Calculated properties

compound  case  theory  remark  shortest O–Al bond length [Å]  longest O–Al bond [Å]  H···A distance as acceptor A in O–H···A [Å]
a-Al2O3 (7.2 OH/nm²)  surface O atom (bonded to 2 Al; accepting an H bond from O; 2.5 Å below the surface's top heavy atom)  r2SCAN+rVV10  one small patch, and a learned potential made the glass; the surface is metastable, as it has a lower form  1.73  1.74  1.47